Task: estimate the PET-OMat-S (machine-learned potential) result for BaCoF6 [R-3m, No. 166].
Answer: lowest optical phonon frequency at Γ (imaginary shown as negative) 59.51 cm^-1